We ran DFT (r2SCAN) on orthorhombic calcium titanate and found that its self-trapped hole (STH) binding energy is 0.48 eV and its single-particle level of the hole polaron measured from the VBM is 1.34 eV.